Computed values

[TPSS] SrZrTeO6 (No. 149): mean atomic volume = 15 A^3/atom
[GFN1-xTB (tight binding)] WPd7 (No. 139): mean atomic volume = 16 A^3/atom
[PET-OMAD-S (machine-learned potential)] Zn3SnHg2S6 (No. 1), -3.6% [100] uniaxial strain: mean atomic volume = 23 A^3/atom
[GGA-PBEsol] Ca2LaInS4 (No. 10), +1.2% biaxial strain parallel to (001): mean atomic volume = 25 A^3/atom